Simulation summary

At the HSE06+rVV10 on r2SCAN+rVV10 geometries level, one Pd atom on suspended single-layer 1H-WSe2 with one O substituting for Se on the upper side (adsorbed from above, 81-atom sheet supercell) shows a highest filled level relative to the vacuum (on the atom's side) of -5.47 eV and a lowest empty level relative to the vacuum (on the atom's side) of -3.48 eV. According to HSE06-D3(BJ)//r2SCAN+rVV10, the etch step (*O)3Ti(OH) + HCl(g) → (*O)3TiCl + H2O(g) (HCl replacing OH; Ti in place of the reacting Si atom) on α-cristobalite SiO2(101) with 4.9 single silanols per nm² (1.63 nm² cell) (remark: the saddle covers only a later part of the step) has a calculated gap of the thin slab with its surface states (at the transition state) of 5.57 eV. According to r2SCAN + T-matrix and Boltzmann transport, an arsenic substitutional on nitrogen (AsN) in wurtzite aluminium nitride in No. 186 (charge state +1, 1 unpaired electron, free-carrier scattering neglected, defect concentration 1 × 10²⁰ cm⁻³, T = 300 K, RTA) (remark: this method missed its lab check on dopants that give free carriers; the defect's scattering is probably a little low; leaves out scattering by the defect's spin or reorientation) has a phonon frequency (below which 50% of the heat is carried) of 4.5 THz and a phonon mean free path (below which 50% of the heat is carried) of 81 nm. According to optB86b-vdW on r2SCAN geometries, vacancy-assisted titanium migration in elemental ruthenium (Ru) in No. 194 (replacing ruthenium, with a ruthenium-site vacancy as its partner) (remark: the same calculation in r2SCAN missed its lab check on differences between solutes) has an activation energy of diffusion with equilibrium vacancies of 5.04 eV and an activation energy of diffusion at a fixed vacancy concentration of 2.11 eV. At the harmonic transition-state theory on RPBE//rev-vdW-DF2 level, the reaction Si2H6* → 2 SiH3* on Si-terminated tetragonal MoSi2(112) precovered with 16.9 Si per nm² (cell cross-section 1.24 nm^2) (remark: the surface itself rearranges; the layer rearranges into a lower form than its reference; the layer has a lower arrangement that the search missed; counts from the reactant's rearranged layer) shows a log10 of the backward rate constant in s⁻¹ (300 °C, per site at unit coverages) of -11.4. At the HSE06 level, interstitial O near the interface of amorphous SiO2 on amorphous InGaZnO4 (0.4 Å into the amorphous InGaZnO4 from interface 2, bonded to 1 O + 1 Si at charge +1, bonded to 1 Si + 1 Zn at charge -2) (remark: one site in one model; the glass itself may hold the carrier; the defect moves or rebonds away from this site; not converged with the cell's size; this method missed its lab check) shows a transition level above valence band of amorphous InGaZnO4 (0/-2) of 1.76 eV, a transition level below conduction band of amorphous InGaZnO4 (0/-2) of 0.87 eV, a transition level above valence band of amorphous SiO2 (0/-2) of 2.91 eV and a transition level below conduction band of amorphous SiO2 (0/-2) of 4.56 eV. According to ωB97M-V/SMD//B3LYP-D4, the first transition state in the aqueous cleavage of the Si-O bond of Si(OSiH3)F2-OSiH3 (a cluster model of SiO2) by HF with HCl (3 further explicit waters, etchant at 1 mol/L, its parts already together, associative path; at this point: Si-F forms and H transfer) has a Si-O Wiberg bond order (bond to the leaving group) of 0.75, an intrinsic atomic orbital charge on the central Si of 2.01 e, an intrinsic atomic orbital charge on the leaving O of -1.01 e and a Si-F Wiberg bond order (forming bond) of 0.21. According to scalar-relativistic r2SCAN, an isolated pair of neutral Xe and Lu atoms (lowest electronic state found, head-on collision, by centre-of-mass energy) (remark: not checked against measurements) has a distance of closest approach (at 1000 eV) of 0.742 Å and a distance of closest approach (at 3000 eV) of 0.548 Å. At the PBEsol level, ruthenium as a solute on the (110) face of molybdenum (Mo) in No. 229 (stepped (5 4 -1) surface without reconstruction, 11.5 Å terraces, steps parallel to [1-11], one first-layer Mo at the terrace center replaced by Ru for every 8.1 Å of step) shows a height above the unrelaxed terrace of -0.20 Å and a shortest Ru-Mo distance of 2.57 Å. At the r2SCAN+rVV10//rev-vdW-DF2 level, the reaction Si3H8* + Cl* → SiH3SiH2SiH2* + HCl* on Si-terminated C54-TiSi2(111) precovered with 10.3 Cl per nm² (cell cross-section 1.36 nm^2) (remark: the same calculation in rev-vdW-DF2 missed its lab check on clean surfaces' barriers; the surface itself rearranges; the layer rearranges into a lower form than its reference; an adsorbed state may be short-lived; the layer has a lower arrangement that the search missed; the barrier may be too high, as the path starts above the reactants' lowest state; may include a further rebuilding of the surface) shows a reverse activation barrier from the separately adsorbed products of 2.46 eV. At the r2SCAN+rVV10 level, polar orthorhombic (Pca21) Hf0.5Zr0.5O2 with Ti on 6.25% of the cation sites ((111) film at 0% biaxial strain, one quasi-random Hf15Zr15Ti2O64 cell, uniform polarization reversal with the polar and spacer layers swapping roles) shows a mean travel of the anions relative to the cations of 0.565 Å and an effective charge of an anion over its travel of -1.96 e. According to LAK on r2SCAN geometries, a Ga atom (bonded to 5 O; 2.70 Å from the defect) at interstitial H (charge -1; as a hydroxyl; nearest metals Ga at 2.3 Å, In at 2.6 Å, In at 2.7 Å, Ga at 2.7 Å and In at 2.9 Å) in amorphous oxide with a metal composition of In:Ga:Zn = 2:2:1 (remark: such values missed their lab check; a learned potential made the glass; the structure isn't a minimum in HSE06; metals trap two of the electrons, and in HSE06 such forms are almost never as stable as charge +1) has a quadrupole coupling C_Q of ⁷¹Ga of 13.2 MHz. According to PBEsol on r2SCAN+rVV10 geometries, a free-standing HfO2 slab (parent phase: tetragonal P42/nmc, orientation: (001), cation layers: 6) (indices based on a 3.6 × 3.6 × 5.2 Å unit cell, F substituted for 1 O per 25 Å² on each face, 2 F per O removed) (remark: not checked against measurements) has an energy of the crystal that it was cut from relative to the bulk monoclinic (P21/c) phase of 134.8 meV per cation. At the PBEsol on r2SCAN geometries level, the coherent twin boundary on (111) in InP in F-43m (a rotation twin, with 2×10²⁰ free holes per cm³) (remark: not checked against measurements) shows a fault energy of 9.1 mJ/m². At the r2SCAN level, an O atom (bonded to 4 Zn at 1.92 to 2.02 Å) (the lower in coupling of 2 such) in amorphous indium zinc oxide with an atomic In:Zn ratio of 1:5 (quenched structure 2, no defects) (remark: such values missed their lab check; a learned potential made the glass) shows a quadrupole coupling C_Q of ¹⁷O of -2.60 MHz and a field-gradient asymmetry η of 0.70. At the r2SCAN+rVV10 level, V_Se in free-standing monolayer 1T-SnSe2 (remark: depends on the cell's size; the carrier is lower when delocalised; such values missed their lab check) shows a transition level above valence band (0/-2) of 1.64 eV, a transition level below conduction band (0/-2) of -0.54 eV and a transition level relative to the vacuum level (0/-2) of -4.69 eV.